Computed values

Task: estimate the LAK result for tetragonal Ba3BeN2Se [#123].
Answer: formation energy from the elements -1.03 eV atom⁻¹

Task: estimate the optB88-vdW result for rhombohedral CdSrICl3 [#160].
Answer: formation energy from the elements -1.79 eV atom⁻¹

Q: What does r2SCAN give for monoclinic CaLa2Ni2 [#10]?
A: The cell parameter a is 4.180 Å, the lattice parameter b is 3.842 Å, the lattice parameter c is 8.570 Å, the density is 5.413 g cm⁻³, the avg. NN distance rNN is 2.899 Å and the mean bond length at the Ni site for 9-fold coordination is 2.928 Å.

Q: What does rev-vdW-DF2 give for tetragonal HfNbSn [#139]?
A: The cell volume per atom is 21.2 A^3/atom.

Q: What does SevenNet-0 (machine-learned potential) give for tetragonal LaIr2B2N [#139] (uniaxially strained by +1.6% along [001], zero transverse strain)?
A: The energy difference ΔE with respect to the unstrained lattice is 3.370 meV per atom and the axial stress under uniaxial loading (tensile positive) is 5.055 GPa.

Task: estimate the MACE-MPA-0 (machine-learned potential) result for Ag2Sb [Fm-3m].
Answer: bulk modulus B 56 GPa

Task: estimate the r2SCAN result for trigonal NbMoSi2C4 [#156] (4 GPa).
Answer: D(E) averaged from about 0.2 eV below to about 0.2 eV above EF 0.436 states/eV per atom

Task: estimate the MS-PBEl result for monoclinic Pd6AgAu3Sn2 [#8].
Answer: cell volume per atom 16.3 A^3/atom

Q: What does PET-OMAD-S (machine-learned potential) give for YZr2Rh3 [P4/mmm]?
A: The formation energy from the elements is -0.80 eV atom⁻¹.

Task: estimate the PBEsol result for orthorhombic Sr2Pt2Sn [#71].
Answer: minimum optical phonon frequency ω_min at the Γ point (imaginary modes negative) 76.37 cm^-1, e-ph coupling constant 0.467 and electronic MFP λe (T = 300 K) 5.884 nm

Q: What does MACE-MPA-0 (machine-learned potential) give for tetragonal AgTl2AsS2 [#119] (1 GPa) (remark: without LO-TO splitting)?
A: The ω_max(Γ) is 217 cm^-1.

Q: What does r2SCAN give for tetragonal AgMg2GaS4 [#121]?
A: The density is 3.328 g cm⁻³, the avg. NN distance rNN is 2.360 Å, the cell parameter a is 5.738 Å, the lattice parameter c is 10.74 Å and the mean bond length at the Mg site for 4-fold coordination is 2.447 Å.